DFT results

formula & symmetry & functional & result \\
\hline
Sr$_6$Bi$_2$Te$_3$ & C2/m & r2SCAN+rVV10 & mean atomic volume 42 A^3/atom \\
Ca$_2$Zr$_3$Ge$_4$ & P2$_1$/c & PBEsol & shear modulus 55 GPa; elastic modulus (E) 137 GPa \\